Calculations on the (100) face of Ga4SnSb2Se [#121] with band alignment (HSE06, as a correction to r²SCAN+rVV10) (remark: about 0.4 eV less on a face of like energy) yield a barrier for electrons from silicon by HSE06 at the most stable face of 0.58 eV.